{"compound": "NbV5", "space_group": "C2/m", "method": "r2SCAN+D3(BJ)", "V/N [Å^3/atom]": 13.8}